Simulation summary

We ran a mean-field microkinetic model on RPBE//rev-vdW-DF2 (worse than guessing on published processes) on thermal-mode ALD Ir on Ir(111) (precursor: Ir(CH<sub>2</sub>CHCH<sub>2</sub>)(CO)<sub>3</sub>, co-reactant: H<sub>2</sub>) (doses: 10 Pa for 2 s then 100 Pa for 10 s, with 5 s purges) (remark: this model missed its lab check; the model has no sink for the precursor's carbon, so any that stays limits growth; unlimited, CVD-like growth from an endless supply of gas, with solid C favoured) and found that its net Ir growth per cycle (200 °C) is 0.94 atoms/nm², its net Ir growth per cycle (300 °C) is 41 atoms/nm² and its net Ir growth per cycle (400 °C) is 1900 atoms/nm².